Simulation summary

| Compound | Functional | Remark | Migration barrier of the pair of substitutional Si and a vacancy on Mo sites (along [310]) [eV] | Migration barrier of the pair of substitutional Si and a vacancy on Mo sites (along [-130]) [eV] | Migration barrier of the Si interstitial or interstitialcy (along [310]) [eV] | Migration barrier of the Si interstitial or interstitialcy (along [-130]) [eV] |
|---|---|---|---|---|---|---|
| Si diffusion along the Σ5 (001) twist grain boundary in bcc Mo | RPBE | the same calculation in r2SCAN missed its lab check | 1.25 | 1.25 | 1.43 | 1.43 |